First-principles data

| crystal | system | functional | remark | result |
|---|---|---|---|---|
| In₂O₃ in the amorphous state | In atom (bonded to 6 O; 3.22 Å from the defect) at interstitial H (charge +1; as a hydroxyl; nearest metals In at 2.7 Å, In at 2.8 Å, In at 3.1 Å, In at 3.2 Å and In at 3.2 Å) | HSE06 on r2SCAN geometries | such values missed their lab check, which had only other elements; a learned potential made the glass; includes a lasting rearrangement of the glass | ¹¹⁵In nuclear quadrupole coupling constant (C_Q) -78 MHz |
| (011̄2) face of α-AlF₃ after addition of one AlF₃ formula unit | reaction Al* + 3 F* + CH4(g) → AlF2(CH3)(g) + HF(g) at the added Al atom (originally bonded to 5 F), 1.92 nm² surface cell | HSE06-D3(BJ)//r2SCAN+rVV10 | r2SCAN+rVV10 missed its lab check on which materials etch | energy of the overall reaction per atom removed 4.82 eV |
| gas-phase DEA pathway of W(CO)₄(N₂) with W(CO)₄⁻ as the ionic fragment and N₂ as the neutral fragment | - | B2GP-PLYP-D3(BJ)//ωB97X-D3(BJ) | not checked against measurements | thermochemical threshold at 0 K -0.88 eV |
| wurtzite GaN with Sc on 41.7% of the cation sites | (0001) film at -2% biaxial strain, one quasi-random Ga28Sc20N48 cell | r2SCAN+rVV10 | - | cell volume normalized per cation site 24.51 Å^3; c/a ratio 1.624; average internal structural parameter u 0.3797; average in-plane normal stress, (σ1 + σ2)/2, tension positive -5.5 GPa |
| gaseous Ni(NMe2)⁺ | triplet, cation of: (dimethylamido)nickel | r2SCAN-D4//ωB97X-D3(BJ) | the singlet is spin-contaminated, so the true gap is probably about twice this | triplet-to-singlet electronic energy change 0.20 eV |
| gaseous IrMe⁺ | quartet, cation of: methyliridium | ωB97X-D3(BJ) | - | energy of zero-point vibrations 0.942 eV; harmonic frequency of the softest vibrational mode 572 1/cm; highest harmonic frequency 3132 1/cm |
| alpha-divanadium carbide | geometry optimized at the r²SCAN level, axis convention a < c < b | HSE06 + Boltzmann transport with a constant relaxation time | the same calculation in r2SCAN missed its lab check on Hall coefficients for a constant mean free path | weak-field ordinary Hall coefficient at 295 K with the magnetic field along the a axis 9.14 ×10⁻¹⁰ m³/C; 295 K ordinary Hall coeff. (low field, B along b, − for electrons, + for holes) 1.31 ×10⁻¹⁰ m³/C; RH (ordinary, B → 0, B ∥ c, T = 295 K, negative if electron-like) 6.69 ×10⁻¹⁰ m³/C; ordinary RH at 295 K (low-field limit, directional average, negative if electron-like) 5.71 ×10⁻¹⁰ m³/C |
| threefold-coordinated Ge atom with one dangling bond and three O neighbours, near the interface between GeO₂ and Ge(001) | 3.7 Å into the amorphous GeO2 from interface 2, total charge 0, reaction: Ge• + NH3 → Ge-NH2 + H | RPBE | one path at one site in one model; the bonds that change differ from those named; an end point may not be fully relaxed; the end is hardly a minimum; the products have a lower arrangement; not checked against measurements | energy of the final state with respect to the neutral dangling bond plus free NH₃ 2.27 eV |